{"formula": "MgZnO2", "sg": "R-3m", "case": "-1% biaxial strain in the (0001) plane", "xc": "rigid-ion Morse (force field)", "cell volume per atom [A^3/atom]": 9.2}
{"formula": "FeNiB (iron nickel boride)", "sg": "Ima2, no. 46", "case": "-2.4% axial strain in the [010] direction", "xc": "PET-OMat-S (machine-learned potential)", "strain energy [meV atom⁻¹]": 4.623, "uniaxial stress σ (positive in tension) [GPa]": -7.014}